DFT results

The (151) surface of Pt2PdSi (Cmcm, orthorhombic) was studied in r2SCAN, where its surface energy σ equals 1.6 J m⁻².
Within r²SCAN+rVV10, the (-212) surface of ZnIn10Al8SiP20 (P1) (another cut) is found to have a surface energy σ of 1.0 J m⁻².
Within r²SCAN+rVV10, the (221) surface of HgZn3Se3S (Cm) is found to have a surface energy σ of 0.5 J m⁻².
The (01-15) surface of rhombohedral germanium monoselenide (R3m, rhombohedral) was studied in r²SCAN+rVV10, where its surface energy σ equals 0.3 J m⁻².
The (102) surface of Cu2BeSiTe4 (I-4, tetragonal) was studied in r²SCAN+rVV10 (remark: may be polar), where its surface energy σ equals 0.6 J m⁻².
The (100) surface of CdSnO2(OH)2 (C2/m) was studied in r2SCAN, where its surface energy σ equals 0.4 J m⁻².
Within r2SCAN, the (110) surface of ScMo3 (Fm-3m, cubic) is found to have a surface energy σ of 2.2 J m⁻².
The (102) surface of ordered In0.5Ga0.25Al0.25As (I-4, tetragonal) was studied in r2SCAN, where its surface energy σ equals 0.7 J m⁻².
The (10-1) surface of AgMg3Pd(PO4)3 (C2/c) was studied in r²SCAN+rVV10, where its surface energy σ equals 1.1 J m⁻².
Within r2SCAN, the (20-1) surface of CuHgSiPS2 (C2/m) (remark: perhaps lowered by a distortion) is found to have a surface energy σ of 0.1 J m⁻².
The (20-21) surface of Al2GeC (P63/mmc) was studied in r2SCAN, where its surface energy σ equals 1.1 J m⁻².
Within r2SCAN, the (001) surface of Cu3Hg2Al2 (I4/mmm, tetragonal) is found to have a surface energy σ of 0.3 J m⁻².